- SrHOCl (#156): DFT-HSE06 ρ 3.036 g/cm³, avg. NN distance r_NN 1.832 angstrom, lattice parameter a 4.101 angstrom, cell parameter along the c axis 5.261 angstrom, minimum distance from Sr to any other atom 2.489 angstrom